DFT results

Compound  Case  Functional  Remark  d_min(Rh–Rh) [angstrom]  Maximum bond distance r_max(Rh–Rh) [angstrom]  r(Rh_surf–Cl_ads) [angstrom]  r(Rh_surf–Hf_ads) [angstrom]
bare Rh(111)  surface Rh atom (bonded to 9 Rh, and to Cl and Hf of the adsorbate; 0.1 Å above the adsorbate-free surface's top heavy atom; one of 2 alike) beside the adsorbed product of the step HfCl4 → HfCl3* + Cl*, coverage 1.01 per nm²  r2SCAN+rVV10  the product may have lower forms  2.65  2.77  2.52  2.85